{"compound": "Sr2EuAl", "space_group": "P4mm", "method": "HISS", "C13 [GPa]": 11.46, "C33 [GPa]": 25.02, "C44 [GPa]": 14.84, "maximum spin magnetic moment on a single atom [μ_B]": 7.063, "VRH Poisson's ratio": 0.192, "longitudinal sound velocity vl (polycrystalline) [km s⁻¹]": 3.189}